compound  symmetry  system  method  remark  result
P located at the Σ7 (321)[-111] symmetrical tilt grain boundary in body-centred cubic Mo  -  substituting on the most open Mo site, one solute atom per 0.93 nm²  DFT-r2SCAN  this method missed its lab check  energy of the segregated solute minus that of the solute on a substitutional site in bulk Mo -0.37 eV
vacancy of Li at the 180° domain wall on (11-20) in R3c LiNbO3  -  the Y wall, charge -1, defect at (0.25, 0.25, 0.25) of the non-polar parent's rhombohedral cell, one defect per 82 Å² of wall  r2SCAN+rVV10  not checked against measurements; uncorrected for its images' field, which can attract the wall  domain-wall step barrier through the defect, easier direction 0.112 eV; activation energy of the single wall step that crosses the defect, taken in the harder direction 0.163 eV; highest overall energy barrier for domain-wall motion past the defect in the easier direction 0.319 eV; Ea for domain-wall motion past the defect (overall, hard direction) 0.320 eV
one Sn atom on free-standing monolayer 1H-MoS2 with a 21.8° tilt boundary of pentagons and heptagons, with S-S bonds  -  at the transition state for passing through  r2SCAN+rVV10  the top is a crossing of two electronic states  vertical distance from the sheet midplane 1.46 Å; q_Bader(Sn) 1.05 e; Hirshfeld spin population of Sn, N↑ − N↓ 0.30 μ_B; total spin magnetic moment 2 μ_B; d_min(Sn–S) 2.38 Å; d_min(Sn–Mo) 2.83 Å
solution-phase oxidation by HO2⁻ of the Ge–Si linkage in GeH(OH)2–SiH3 (a cluster mimicking SiGe, with water as solvent)  -  3 further explicit waters, etchant at 1 mol/L, multistep oxidation  r2SCAN-D4/SMD//B3LYP-D4  this method missed its lab check; the change with temperature is unreliable; ωB97M-V's barriers for Ge and SiGe are far above those from measured etch rates  log10 of the reaction rate per bond in 1/s from the Eyring equation at 80 °C with 1 M etchant 9.0
CaZn5  P6/mmm  r2SCAN structure  LAK  -  vF (Fermi-surface average) 9.78 ×10⁵ m/s
β-phase Si3N4 (0001) surface with areal densities of 6.0 NH2/nm² and 6.0 NH/nm²  -  band of the scissor of NH2 bonded to N (mixed with the wag of NH2 bonded to N; one mode per cell) at the reacting site after the step N-MoF5* + N2H4 → N-MoF4(NHNH2)* + HF (earlier: MoF6 binds at N-H and loses F as HF; one surface proton had also moved), 1.5 nm² cell  DFT-PBEsol  not checked against measurements; the product may have lower forms  infrared intensity I⊥ (per cell, field perpendicular to the surface plane) 16 km/mol
3C-gallium monophosphide  -  Sb incorporated on the Ga sublattice, charge +2, no free-carrier scattering, 1e20 defects/cm³, 300 K, relaxation-time approximation  HSE06 (partly with r2SCAN force constants) + T-matrix and Boltzmann transport  the same calculation in r2SCAN missed its lab check on dopants that give free carriers; the defect's scattering is probably a little low  ν at 50% cumulative κL 1.8 THz; phonon mean free path Λ corresponding to a normalized cumulative thermal conductivity of 50% 650 nm
gas-phase electron-impact dissociative ionization e + BCl2(NCO) → BCl2⁺ + NCO + 2e  -  -  PBE0-D3(BJ)//ωB97X-D3(BJ)  not checked against measurements  thermochemical threshold at 0 K 13.06 eV